DFT results

Q: What does r2SCAN+rVV10 give for the reaction Ru(chd)(CO)3 → C9H7O3Ru* + H* (by C-H scission; Ru(chd)(CO)3 = tricarbonyl(1,3-cyclohexadiene)ruthenium) on bare Pt(111) (1.07 nm² cell) (remark: not checked against measurements; its electronic state is in doubt; other bonds change too)?
A: The reaction energy before product desorption, relative to the separated reactants, with the surface annealed is -3.61 eV.

Q: What does rev-vdW-DF2 give for the reaction MoCp(CO)2(NO)* → Mo(cyclo[CCHCHCHCH])(CO)2(NO)* + H* on Mo(110) precovered with 1.1 (Cp) per nm² (slab area 1.75 × 10⁻¹⁴ cm² per cell) (remark: this method missed its lab check on clean surfaces' barriers; it may split as it lands; the barrier may be too high, as the path starts above the reactants' lowest state)?
A: The forward barrier Ea,fwd, referenced to the adsorbed reactant is 2.21 eV.